At the HSE06 level, Cs2TaOBr3Cl2 (space group Fmm2) (remark: doubtful: it includes the strain energy of another functional's geometry) shows a ΔH_mix relative to Cs2TaOCl5 (I4mm) and Cs2TaOBr5 (I4mm) of -1.667 meV/atom.